Calculated properties

the reactant complex of the gas-phase abstraction Ru(dmbd)(CO)3 + CH3 → Ru(CH3C(CH2)C(CH2)CH2)(CO)3 + CH4 (doublet; dmbd: 2,3-dimethylbutadiene) was studied in PW6B95-D3(BJ)//ωB97X-D3(BJ) (remark: not checked against measurements), where its enthalpy relative to the separated reactants at 298 K equals -6.3 kJ/mol.
the product complex of the gas-phase protolysis Ir(MeCp)(cod) + HI → Ir(cod)I + MeCpH (singlet; MeCpH: 1-methylcyclopentadiene, cod: 1,5-cyclooctadiene) was studied in r2SCAN-D4//ωB97X-D3(BJ) (remark: not checked against measurements), where its enthalpy relative to the separated reactants at 298 K equals -53.3 kJ/mol.
Within ωB97M-V//ωB97X-D3(BJ), the reactant complex of the gas-phase abstraction Ti(N(CH3)2)4 + CH3 → Ti(CH3NCH2)(N(CH3)2)3 + CH4 (spin multiplicity 2) (remark: not checked against measurements) is found to have an enthalpy relative to the separated reactants at 298 K of -7.5 kJ/mol.
Within PW6B95-D3(BJ)//ωB97X-D3(BJ), the precursor complex for gas-phase conversion of MoCl5 and Si(OCH3)(OSiH3)3 into Mo(CH3O)Cl4 and SiCl(OSiH3)3 (doublet; second reactant: a molecular model of a methoxy group; surface modeled: silica) (remark: not checked against measurements) is found to have an enthalpy relative to the separated reactants at 298 K of -73.5 kJ/mol.
Within ωB97M-V//ωB97X-D3(BJ), the product complex of the gas-phase silylation Al(CH3CH(CH3)O)(CH3)2 + SiH4 → Al(SiH3)(CH3)2 + CH3CH(CH3)OH (spin singlet) (remark: not checked against measurements) is found to have an enthalpy relative to the separated reactants at 298 K of 52.4 kJ/mol.
the product complex of the gas-phase reaction Si(CH3)2(N(CH3)2)2 + HOSiH2OSiH2OH → Si(CH3)2(N(CH3)2)(OSiH2OSiH2OH) + HN(CH3)2 (singlet; path: proton relay through the neighboring OH; second reactant: a molecular model of a pair of neighbouring silanols; surface modeled: silica) was studied in PW6B95-D3(BJ)//ωB97X-D3(BJ) (remark: not checked against measurements), where its enthalpy relative to the separated reactants at 298 K equals -127.2 kJ/mol.
the precursor complex of the gas-phase MoO2Br2 + HOSiH2OSiH2OH reaction yielding MoO(OSiH2OSiH2OH)(OH)Br2 (singlet; second reactant: a molecular model of a pair of neighbouring silanols; surface modeled: silica) was studied in PW6B95-D3(BJ)//ωB97X-D3(BJ) (remark: not checked against measurements), where its enthalpy relative to the separated reactants at 298 K equals -46.5 kJ/mol.
the prereaction complex for gas-phase formation of SiHCl2NHN(CH3)2 and H2 from SiH2Cl2 and (CH3)2NNH2 by protonolysis (spin singlet) was studied in r2SCAN-D4//ωB97X-D3(BJ) (remark: not checked against measurements), where its enthalpy relative to the separated reactants at 298 K equals -33.5 kJ/mol.
the product complex of the gas-phase ligand exchange IrCp(CO)2 + Al(CH3)3 → Ir(CH3)(CO)2 + Al(CH3)2Cp (singlet) was studied in r2SCAN-D4//ωB97X-D3(BJ) (remark: not checked against measurements), where its enthalpy relative to the separated reactants at 298 K equals -20.6 kJ/mol.
Within r2SCAN-D4//ωB97X-D3(BJ), the pre-reaction complex of the gas-phase ligand exchange AlH(CH3)2 + SiH2I2 → AlH(CH3)I + SiH2ICH3 (spin singlet) (remark: not checked against measurements) is found to have an enthalpy relative to the separated reactants at 298 K of -25.3 kJ/mol.
the reactant complex of the gas-phase addition Mo((CH3)3CN)2(N(CH3)2)2 + H2O → Mo((CH3)3CNH)((CH3)3CN)(N(CH3)2)2(OH) (spin singlet) was studied in ωB97M-V//ωB97X-D3(BJ) (remark: not checked against measurements), where its enthalpy relative to the separated reactants at 298 K equals -23.0 kJ/mol.
Within PBE0-D3(BJ)//ωB97X-D3(BJ), an intermediate of the gas-phase ligand exchange ScCp2Cl + AlH3 → ScHCp2 + AlH2Cl (singlet, with both the old and the new bonds) (remark: not checked against measurements) is found to have an enthalpy relative to the separated reactants at 298 K of -162.3 kJ/mol.
Within PW6B95-D3(BJ)//ωB97X-D3(BJ), the product adduct in the gas-phase ligand-exchange reaction of Rh(CH2CHCH2)3 with AlCl3 to give Rh(CH2CHCH2)2Cl and Al(CH2CHCH2)Cl2 (spin singlet) (remark: not checked against measurements) is found to have an enthalpy relative to the separated reactants at 298 K of -102.4 kJ/mol.
Within r2SCAN-D4//ωB97X-D3(BJ), the reactant complex of the gas-phase abstraction Ir(EtCp)(chd) + OH → Ir(cyclo[C(CH2CH2)CHCHCHCH])(chd) + H2O (doublet; chd: 1,3-cyclohexadiene) (remark: not checked against measurements) is found to have an enthalpy relative to the separated reactants at 298 K of -86.8 kJ/mol.
Within PBE0-D3(BJ)//ωB97X-D3(BJ), the reactant complex of the gas-phase abstraction Ni(EtCp)2 + OH → Ni(cyclo[C(CHCH3)CHCHCHCH])(EtCp) + H2O (doublet) (remark: not checked against measurements) is found to have an enthalpy relative to the separated reactants at 298 K of -110.2 kJ/mol.
the entrance complex for the In(CH2)(CH3)2 + HCl abstraction channel of the gas-phase Cl + In(CH3)3 reaction (spin multiplicity 2) was studied in ωB97M-V//ωB97X-D3(BJ) (remark: not checked against measurements), where its enthalpy relative to the separated reactants at 298 K equals -179.0 kJ/mol.
Within ωB97M-V//ωB97X-D3(BJ), the reactant complex of the gas-phase abstraction Cu(iPr-amd) + CH3 → Cu(CH3CH(CH3)NC(CH3)NC(CH3)CH3) + CH4 (doublet; iPr-amd: N,N'-diisopropylacetamidinate) (remark: not checked against measurements) is found to have an enthalpy relative to the separated reactants at 298 K of -98.1 kJ/mol.
the reactant complex of the gas-phase ligand exchange Si(CH3)3(N(CH3)2) + BH3 → SiH(CH3)2(N(CH3)2) + BH2CH3 (spin singlet) was studied in r2SCAN-D4//ωB97X-D3(BJ) (remark: not checked against measurements), where its enthalpy relative to the separated reactants at 298 K equals -145.0 kJ/mol.
Within PW6B95-D3(BJ)//ωB97X-D3(BJ), the product complex of the gas-phase abstraction NbH3Cp2 + OH → NbH2Cp2 + H2O (spin multiplicity 2) (remark: not checked against measurements) is found to have an enthalpy relative to the separated reactants at 298 K of -255.5 kJ/mol.
Within PBE0-D3(BJ)//ωB97X-D3(BJ), the reactant complex of the gas-phase protolysis MoOCl4 + HN(CH3)2 → MoO(N(CH3)2)Cl3 + HCl (singlet) (remark: not checked against measurements) is found to have an enthalpy relative to the separated reactants at 298 K of -91.3 kJ/mol.
Within PW6B95-D3(BJ)//ωB97X-D3(BJ), the post-reactive complex for SiCl3(CH2CH2CH3) + Si(O)(OSiH3)3 → SiCl3(CH2CH2CH2) + Si(OH)(OSiH3)3 (gas phase) (doublet; second reactant: a molecular model of a non-bridging oxygen, which is an Si-O radical; surface modeled: silica) (remark: not checked against measurements) is found to have an enthalpy relative to the separated reactants at 298 K of -110.5 kJ/mol.
the reactant complex of the gas-phase ligand exchange Ni(CH2CHCH2)Cp + AlH3 → NiH(CH2CHCH2) + AlH2Cp (spin singlet) was studied in r2SCAN-D4//ωB97X-D3(BJ) (remark: not checked against measurements), where its enthalpy relative to the separated reactants at 298 K equals -47.1 kJ/mol.
the product adduct in the gas-phase ligand-exchange reaction of RhCl(PF3)2 with Si2H6 to give RhH(PF3)2 and SiH3SiH2Cl (spin singlet) was studied in PW6B95-D3(BJ)//ωB97X-D3(BJ) (remark: not checked against measurements), where its enthalpy relative to the separated reactants at 298 K equals -138.0 kJ/mol.
an intermediate of the gas-phase oxidative addition Rh(MeCp) + H2 → RhH2(MeCp) (S = 1, with both the original and the newly formed bonds) was studied in ωB97M-V//ωB97X-D3(BJ) (remark: not checked against measurements), where its enthalpy relative to the separated reactants at 298 K equals -70.3 kJ/mol.
Within ωB97M-V//ωB97X-D3(BJ), the product complex of the gas-phase ligand exchange Ir(EtCp)(cod) + Al(CH3)3 → Ir(CH3)(cod) + Al(EtCp)(CH3)2 (singlet; cod: 1,5-cyclooctadiene) (remark: not checked against measurements) is found to have an enthalpy relative to the separated reactants at 298 K of 22.0 kJ/mol.
Within PW6B95-D3(BJ)//ωB97X-D3(BJ), the product complex of the gas-phase ligand exchange Mo(CH2CHCH2)Cp(CO)2 + AlH3 → MoHCp(CO)2 + AlH2(CH2CHCH2) (spin singlet) (remark: not checked against measurements) is found to have an enthalpy relative to the separated reactants at 298 K of -110.0 kJ/mol.
Within ωB97M-V//ωB97X-D3(BJ), an intermediate of the gas-phase abstraction RhCl3 + CH3 → RhCl2 + CH3Cl (doublet, with both the old and the new bonds) (remark: not checked against measurements; a ground state's spin is unsure) is found to have an enthalpy relative to the separated reactants at 298 K of -209.0 kJ/mol.
Within PBE0-D3(BJ)//ωB97X-D3(BJ), an intermediate in the gas-phase ligand metathesis Al(CH3)2Cl + BH3 → AlH(CH3)2 + BH2Cl (singlet, with both the reactant and the product bonds) (remark: not checked against measurements) is found to have an enthalpy relative to the separated reactants at 298 K of -96.3 kJ/mol.
Within ωB97M-V//ωB97X-D3(BJ), the pre-reaction complex of the gas-phase ligand exchange MoO2F2 + Al(CH3)3 → MoO2(CH3)F + Al(CH3)2F (spin singlet) (remark: not checked against measurements) is found to have an enthalpy relative to the separated reactants at 298 K of -52.5 kJ/mol.
Within PW6B95-D3(BJ)//ωB97X-D3(BJ), the precursor complex of the gas-phase C6H5NH2 + Si(O)(OSiH3)2 reaction yielding Si(OH)(OSiH3)2(NHC6H5) (singlet; second reactant: a molecular model of a silanone, which is an Si=O; surface modeled: silica) (remark: not checked against measurements) is found to have an enthalpy relative to the separated reactants at 298 K of -129.9 kJ/mol.
Within PBE0-D3(BJ)//ωB97X-D3(BJ), the reactant complex of the gas-phase ligand exchange RhF6 + AlCl3 → RhClF5 + AlCl2F (quartet) (remark: not checked against measurements) is found to have an enthalpy relative to the separated reactants at 298 K of -223.7 kJ/mol.
the product complex of the gas-phase ligand exchange Rh(acac)(cod) + BH3 → RhH(cod) + BH2OC(CH3)(CHC(CH3)(O)) (singlet; acac: acetylacetonate, cod: 1,5-cyclooctadiene) was studied in PBE0-D3(BJ)//ωB97X-D3(BJ) (remark: not checked against measurements), where its enthalpy relative to the separated reactants at 298 K equals -126.1 kJ/mol.